Calculated properties

Compound & Space group & System & Method & Remark & Result \\
\hline
the reaction Sc(C2H5)Cp2* + H* → ScCp2* + C2H6* on Al/Sc-terminated Al3Sc(111) & - & - & harmonic transition-state theory on rev-vdW-DF2 & this method missed its lab check on barriers & log10 of the forward rate constant in s⁻¹ (200 °C, per site at unit coverages) 3.0; log10 of the forward rate constant in s⁻¹ (300 °C, per site at unit coverages) 4.9; log10 of the forward rate constant in s⁻¹ (400 °C, per site at unit coverages) 6.2; log10 of the backward rate constant in s⁻¹ (300 °C, per site at unit coverages) -1.4 \\
Rh & Fm-3m & under a constant hydrostatic tension of 2 GPa, in tension along [111], other stresses relaxed, stress and strain counted from the hydrostatic state & r2SCAN & run without spin, though a magnetic state lies lower at the highest stress; past the first instability in r2SCAN & true tensile stress (at 25% tensile strain) 37.0 GPa \\
bixbyite (Ia-3) In2O3 with a hydroxylated (111) face carrying bridging OH at an areal density of 3.4 nm⁻² & - & surface In atom (bonded to 5 O; 1.5 Å below the adsorbate-free surface's top heavy atom) beside the adsorbed product of the step O-H* + Hf(NEtMe)4 → O-Hf(NEtMe)3* + HNEtMe, coverage 0.56 per nm² & PBEsol ΔSCF on r²SCAN+rVV10 geometries & its lab check passed, but had no case like this; its calibration, in a metal, may not carry over; the product may have lower forms; less sure, as electrons probably drifted into a level that the hole pulls down & core-level In 3d5/2 binding energy (from the vacuum level of the adsorbate-free surface, calibrated to one measured line) 448.55 eV \\
O-covered Mo(110) (0.50 ML, threefold sites, 2×1) & - & surface O atom (bonded to 3 Mo, and to Al of the adsorbate; 0.2 Å above the adsorbate-free surface's top heavy atom; one of 2 alike) beside reacted AlEt3 (split into C4H10Al (on O) and C2H5 (on Mo)), coverage 0.89 per nm² & r²SCAN on r²SCAN+rVV10 geometries & other products may be lower & Bader charge of O (ground state) -1.33 e; Bader charge of O (with the core hole, counting its charge) -0.88 e; range of the initial-state O 1s shifts over the like atoms (highest less lowest) 0.13 eV \\
2H-MoS2 & #194 & W interstitial, with the pure elements as reservoirs & HSE06 & a lower state may be missing; a hybrid suits this metal reservoir poorly; not checked against measurements & formation energy with Fermi level at valence band top (charge -1) 6.72 eV; formation energy with Fermi level at valence band top (charge -2) 8.06 eV \\
F atom adsorbed on the clean Cu(111) surface & - & coverage 1.14 per nm² & RPA@PBEsol//r²SCAN+rVV10 & not checked against measurements & adsorption energy (negative if bound) -3.40 eV \\
hydroxylated α-cristobalite SiO2(101) (single silanols, 4.9 OH/nm²) & - & surface O atom (bonded to Si, and to Ta of the adsorbate; 0.3 Å below the adsorbate-free surface's top heavy atom) beside the adsorbed product of the step O-TaCl4* + BEt3 → O-TaEtCl3* + BEt2Cl (earlier: TaCl5 binds at O-H and loses Cl as HCl), coverage 0.61 per nm² & r²SCAN ΔSCF on r²SCAN+rVV10 geometries & its lab check passed, but had no case like this; the product may have lower forms & core-level O 1s binding energy (from the vacuum level of the adsorbate-free surface, calibrated to one measured line) 537.69 eV; core-level O 1s binding-energy shift (relative to the substrate's own line) -0.28 eV; initial-state part of the O 1s shift (relative to the substrate's own line) 0.69 eV; final-state (screening) part of the O 1s shift (relative to the substrate's own line) -0.97 eV \\
gas-phase reaction SiCl2(CH3)2 → C2H6 + SiCl2 & - & - & PBE0-D3(BJ) & not checked against measurements & reaction enthalpy at 298 K 221.2 kJ/mol; reaction entropy at 298 K and 1 bar 151 J/(mol K) \\
surface Ti vacancy on Si/Ti-terminated TiSi(010) (FeB structure) & - & ideal cut & RPBE & the same calculation in r2SCAN missed its lab check on pure metals' adatoms; uses lower magnetic states in which it wasn't relaxed; this ideal face wouldn't be stable in equilibrium & migration barrier (along [001]) 1.63 eV; activation energy of diffusion, formation plus migration (along [001], stoichiometric crystal at 300 °C) 2.06 eV; migration barrier (across [001]) 1.59 eV; activation energy of diffusion, formation plus migration (across [001], stoichiometric crystal at 300 °C) 2.02 eV \\
gas-phase dissociative electron attachment e⁻ + hmds → (CH3)2SiNSi(CH3)3⁻ + CH3 & - & parent molecule: bis(trimethylsilyl)aminyl radical & B2GP-PLYP-D3(BJ)//ωB97X-D3(BJ) & not checked against measurements & thermochemical threshold energy at 0 K 1.00 eV \\
reactant complex of the gas-phase reaction HfCpCl3 + B(OH)(OSiH3)2 → Hf(OB(OSiH3)2)Cl3 + CpH & - & singlet; second reactant: a molecular model of boron's hydroxyl; surface modeled: silica & PW6B95-D3(BJ)//ωB97X-D3(BJ) & not checked against measurements & enthalpy at 298 K relative to the separated reactants -38.1 kJ/mol \\
gas-phase dissociation B(CH2Ph)Cl2⁺ → BCl2 + CH2Ph⁺ & - & - & ωB97M-V//ωB97X-D3(BJ) & not checked against measurements & dissociation energy at 0 K 2.58 eV \\
gaseous SiCpCl2 & - & name: dichloro(cyclopentadienyl)silicon & ωB97X-D3(BJ) & - & shortest Si-C distance (center to ligand) 1.894 Å; longest Si-C distance (center to ligand) 3.531 Å; Si-Cl distance (center to ligand) 2.057 Å; Cl-Si-Cl angle 108 degrees; Cl-Si-Cp angle 120 degrees \\
one Pt atom on unsupported monolayer h-BN with a four-atom pore (one N and its three neighbours missing) & - & where it lands, in a periodic sheet of 68 atoms & r²SCAN+rVV10 & - & highest filled level relative to the vacuum (on the atom's side) -6.00 eV; lowest empty level relative to the vacuum (on the atom's side) -5.45 eV \\
hydroxylated ZrO2(-111) in the monoclinic phase, with 4.5 bridging OH/nm² & - & HfCl4 adsorbed on a full inhibitor layer of ethanol (bound by EtOH + OH* → C2H5O* + H2O; 4.5 per nm²), 1.33 nm² cell & transition-state theory on optB88-vdW//r²SCAN+rVV10 & not checked against measurements; with estimated vibrations & log10 of the rate constant of molecular desorption in s⁻¹ (150 °C) 11.3; log10 of the rate constant of molecular desorption in s⁻¹ (250 °C) 12.3; log10 of the rate constant of molecular desorption in s⁻¹ (350 °C) 13.0 \\
GaN (wurtzite), Ca content 16.7% and Si content 16.7% of cation sites & - & stress-free, one quasi-random Ga32Ca8Si8N48 cell, single domain & LDA & not checked against measurements; functionals disagree widely & piezoelectric constant e33 0.90 C/m² \\
TiSi2 & Fddd & cleavage on the (001) plane, C54 structure, axes b < a < c, cut between atomic planes 2.13 Å apart, with Ti and Si outermost on both sides & r2SCAN & - & rigid separation energy (at a rigid opening of 0.15 Å) 0.165 J/m²; rigid separation energy (at a rigid opening of 0.3 Å) 0.563 J/m²; rigid separation energy (at a rigid opening of 0.45 Å) 1.070 J/m²; rigid separation energy (at a rigid opening of 0.51 Å) 1.284 J/m²; rigid separation energy (at a rigid opening of 0.6 Å) 1.603 J/m²; rigid separation energy (at a rigid opening of 0.8 Å) 2.253 J/m² \\
TiN & #225 & freestanding 0.48-nm-diameter nanowire oriented along the [111] direction, 14 atoms per repeat, as Ti7N7 & RPBE on rescaled r²SCAN geometries & not checked against measurements & excess energy over the bulk crystal (0 K) 1.216 eV/atom; excess energy per nominal surface area (0 K) 2.42 J/m² \\
cubic diamond (C) & - & substitutional Tc impurity, in its lowest form at each charge & r2SCAN & - & transition level above valence band (0/-1) 2.43 eV; pressure coefficient of the transition level's height above the valence band (0/-1) 1 meV/GPa; pressure coefficient of the transition level's depth below the conduction band (0/-1) 4 meV/GPa \\
a single Cu adatom on W(110) with Au in a quarter of its top layer & - & - & PBEsol & not checked against measurements; the added element's arrangement is assumed & hopping diffusion barrier in the easiest direction 0.654 eV; barrier for exchange with a surface atom 0.531 eV \\
the gas-phase dissociative electron attachment e⁻ + RhCp(CO)(OH2) → Rh(CO)(OH2)⁻ + Cp & - & - & r²SCAN-D4//ωB97X-D3(BJ) & not checked against measurements & thermochemical threshold energy at 0 K 1.56 eV \\
corundum (Al2O3) & - & Cd-on-Al substitution, charge -1, no free-carrier scattering, 1e20 defects/cm³ & r²SCAN + T-matrix and Boltzmann transport & this method missed its lab check on dopants that give free carriers; the defect's scattering is probably a little low & mean phonon-defect scattering rate from the force-constant change alone (2 THz) 0.37 ns⁻¹; mean phonon-defect scattering rate from the force-constant change alone (3 THz) 2.0 ns⁻¹; mean phonon-defect scattering rate from the force-constant change alone (4 THz) 7.5 ns⁻¹; mean phonon-defect scattering rate from the force-constant change alone (6 THz) 93 ns⁻¹; mean phonon-defect scattering rate from the force-constant change alone (8 THz) 110 ns⁻¹; mean phonon-defect scattering rate from the force-constant change alone (12 THz) 150 ns⁻¹ \\
Li4RhH4 & #87 & r2SCAN structure & LAK + Boltzmann transport with a constant mean free path & the same calculation in r2SCAN missed its lab check; a component's sign depends on the scattering that is assumed & ordinary weak-field Hall coefficient at 295 K (negative if electron-like) (field along a) -0.527 ×10⁻¹⁰ m³/C; ordinary weak-field Hall coefficient at 295 K (negative if electron-like) (field along c) -9.76 ×10⁻¹⁰ m³/C; ordinary weak-field Hall coefficient at 295 K (negative if electron-like) (averaged over directions) -3.60 ×10⁻¹⁰ m³/C \\
P2O5-SiO2 glass with an atomic ratio Si:P of 8:1 (model composition Si32P4O74) & - & reaction P=O + NH3 → P(NH2)-OH of one molecule with one P=O bond, at one 1.45 Å bond picked for a low transition state and for a low product, with the attacked P bonded to 4 O, and the double bond's O to 1 P & PBE0-D3(BJ) on r²SCAN+rVV10 geometries & the same calculation in r2SCAN+rVV10 missed its lab check on reaction energies; the glass is a bond-switching model & reaction energy (from the free gas and the empty glass, negative if favourable) 0.04 eV \\
Si-I & - & vacancy–Al defect pair (V_Si–Al_Si), charge 0, spin 1/2, about C2h symmetry, nucleus: Si with 4 Si at 2.34 to 2.36 Å, 2.36 Å from the atom with the most spin, mean of 4 alike & PBEsol on HSE06 geometries & sensitive to the k-mesh; the isotropic part lacks core polarization & isotropic ²⁹Si hyperfine coupling a -5.17 MHz; axial ²⁹Si hyperfine coupling b (A∥ = a + 2b) -2.16 MHz \\
diffusion of the Si self-interstitial along the coincidence interface of tetragonal MoSi2(110) with N-terminated wurtzite AlN(000-1) & - & matched at 4:9 surface cells, rotated by 0.1°, AlN strained by -2.8% and -3.1% & PBEsol & the same calculation in r2SCAN missed its lab check; an idealized interface & segregation energy from the same defect in bulk MoSi2 (negative if bound) -5.37 eV \\
otherwise hydrogen-terminated Ge(001) 2x1 surface & - & reaction H2O(g) → OH* + H* (dissociative adsorption) at the two atoms of one dimer (bare Ge and bare Ge), 2.56 nm² cell & transition-state theory on r²SCAN+rVV10 & this method missed its lab check on barriers & log10 of the rate of crossing the barrier in s⁻¹ (from the gas at 1 Torr, per free site, 300 °C) 2.1; log10 of the rate of crossing the barrier in s⁻¹ (from the gas at 1 Torr, per free site, 400 °C) 2.1; log10 of the rate of crossing the barrier in s⁻¹ (from the gas at 1 Torr, per free site, 500 °C) 2.1; log10 of the rate constant of crossing the barrier in s⁻¹ (from the adsorbed state, 300 °C) 7.3; log10 of the rate constant of crossing the barrier in s⁻¹ (from the adsorbed state, 400 °C) 8.0; log10 of the rate constant of crossing the barrier in s⁻¹ (from the adsorbed state, 500 °C) 8.5 \\
Ti & #194 & substitutional Cu on the Ti site at a prismatic ⟨a⟩ edge dislocation, Burgers vector 1/3⟨11-20⟩, line along [0001], glide plane (1-100), one defect per 9.2 Å of line & PBEsol & - & distance from Cu to its nearest atom (at the core) 2.51 Å; Löwdin charge of Cu (at the core) 0.50 e; distance of its best site from the core's centre 1.3 Å; excess Voronoi volume of its best site in the clean core -4.4 % \\
CH2NH_ads → CH2N_ads + H_ads on silicon-terminated NiSi2(111) & - & - & optB88-vdW//rev-vdW-DF2 & the same calculation in rev-vdW-DF2 missed its lab check & activation barrier from the adsorbed reactant 1.13 eV; energy of the transition state relative to the gas-phase reactant -0.32 eV \\
C vacancy near the interface of SiO2 on 4H-SiC(11-20) & - & 2.2 Å into the 4H-SiC from interface 2, at a site bonded to 4 Si & HSE06 & one site in one model; one charge is only metastable; the defect moves or rebonds away from this site; this method missed its lab check; includes rebonding & mass-weighted displacement ΔQ between the charge states (0/-2) 14.6 amu^½ Å \\
θ-CuGa2 & - & - & RPBE + Boltzmann transport with electron-phonon scattering & the same calculation in r2SCAN missed its lab check & phonon-limited resistivity at 295 K (along a) 8.49 μΩ cm; phonon-limited resistivity at 295 K (along c) 10.1 μΩ cm; phonon-limited resistivity at 295 K (from the conductivity's mean over directions) 8.97 μΩ cm; electron mean free path at 295 K, as ρλ over the phonon-limited resistivity 10.8 nm \\
Ni(CH2CHCH2)(CH2CHCH)(ads) → Ni(CH2CHCH2)(ads) + CH2CHCH(ads) on δ-Ni2Si(100) with Ni termination, axes b < a < c & - & - & r²SCAN+rVV10//rev-vdW-DF2 & the same calculation in rev-vdW-DF2 missed its lab check; the saddle has no imaginary mode on a rigid slab & activation barrier from the adsorbed reactant 0.43 eV \\